## thermal ALD of TiSi2 on Si-terminated C54-TiSi2(111) from Ti(N(CH3)2)4, then SiHCl3, then H2, doses: 10 Pa for 2 s then 100 Pa for 10 s then 100 Pa for 10 s, with 5 s purges
a mean-field microkinetic model on r2SCAN+rVV10//rev-vdW-DF2 (worse than guessing on published processes) results
remark: this model missed its lab check; growth from the precursor alone may be false; the model has no sink for the precursor's carbon, so any that stays limits growth; some by-products' volatility is assumed; saturation is unsure, as dense layers rebuild the surface; no growth of TiSi2, with solid C favoured; that may be false, as this functional puts deposition too far uphill
net growth per cycle (GPC) of Si at 100 °C: 0.00 atoms/nm²
net growth per cycle (GPC) of Ti at 100 °C: 0.00 atoms/nm²